{"compound": "Cd8S7Se", "space_group": "P3m1", "system": "+3% uniaxial strain along [1-100]", "method": "DFT (LDA)", "mean transverse strain [%]": -1.102}
{"compound": "Zn7S6Se", "space_group": "Imm2", "method": "DFT (LDA)", "theoretical band gap [eV]": 1.76}
{"compound": "ordered Hf0.5Ti0.5N", "space_group": "P4/mmm", "system": "+2% (001) biaxial strain", "method": "PET-OMAD-S (machine-learned potential)", "energy relative to the unstrained cell [meV/atom]": 16.34, "mean in-plane stress, positive in tension [GPa]": 11.77}
{"compound": "ordered Ga1.5Al0.5BN3", "space_group": "Cm", "system": "at p = 2.5 GPa", "method": "rev-vdW-DF2", "remark": "doubtful", "hole mass (harmonic mean over directions) [m_e]": 0.714}
{"compound": "Ru-Cu-Al compound Ru3Cu3Al2", "space_group": "R-3m", "method": "DFT-PBEsol", "density of states within about 0.2 eV of the Fermi level [states/eV per atom]": 0.717}
{"compound": "magnesium zinc oxide (Mg4Zn3O7)", "space_group": "R-3m", "system": "-1.5% uniaxial strain parallel to [1-100]", "method": "DFT-r2SCAN", "hole mass (harmonic mean over directions) [m_e]": 1.296, "energy relative to the unstrained cell [meV/atom]": 1.947, "uniaxial stress, positive in tension [GPa]": -4.281}
{"compound": "Ti-Mo compound TiMo", "space_group": "Cmmm", "method": "PET-OMAD-S (machine-learned potential)", "bulk modulus [GPa]": 170}
{"compound": "cobalt nickel silicide (CoNiSi2)", "space_group": "Pmn2_1", "method": "DFT-PBEsol", "volume [Å³ per atom]": 11.6}
{"compound": "mercury(II) fluoride", "space_group": "P4_2/mnm", "method": "DFT-PBEsol", "remark": "doubtful; without LO-TO splitting", "highest zone-center phonon frequency [cm⁻¹]": 479}
{"compound": "1T-TiS2", "space_group": "P-3m1", "system": "+1% biaxial strain in the (0001) plane", "method": "DFT-HSE06", "theoretical band gap [eV]": 0.68, "experiment": "unstrained TiS2 (P-3m1): band gap 0.2 eV (approximate, degenerate semiconductor)"}
{"compound": "ordered W0.5Mo0.5O3", "space_group": "P2_1", "system": "-1% (001) biaxial strain", "method": "DFT-r2SCAN", "longest distance from W to its first shell of neighbours [Å]": 2.130}
{"compound": "Bi2OS2", "system": "sheet", "method": "GLLB-SC", "theoretical band gap [eV]": 1.83}